Computed values

| crystal | method | result |
|---|---|---|
| a Σ7(123) grain boundary in Mo with S for its roomy atom, in a 2-fold cell | PET-MAD (a learned potential) | segregation energy per defect -0.707 eV; excess volume 0.698 Å |
| a (20-23) grain boundary in Ru with O in hole 1 and O in hole 3 and O for its roomy atom | LDA (VASP, on a learned potential's structure) | segregation energy per defect -1.80 eV; boundary energy -0.921 J/m² |